Computed values

SiO2 in Ama2, no. 40 by DFT-HSE06 -> photon energy at which the absorption coefficient reaches 10 μm⁻¹ 9.552 eV, reflectance (589 nm) 3.120 %, refractive index n (λ = 589 nm) 1.429, extinction coefficient k at 589 nm 0.000, refractive index n (λ = 193 nm) 1.508, extinction coefficient k at 193 nm 0.000 [lab value: SiO2 (amorphous): refractive index 1.46 (infrared)]
Pd3TeSe5 in R3, no. 146 by DFT (LDA) (remark: doubtful: it includes the strain energy of another functional's geometry) -> heat of formation -0.32 eV atom⁻¹
Hf3TaSiGe in Aem2, no. 39 by HSE03+SOC -> density of states within about 0.4 eV of the Fermi energy 0.357 states/eV per atom
BeSiN2 in Pca21 by DFT-r2SCAN -> electron band mass 0.51 m_0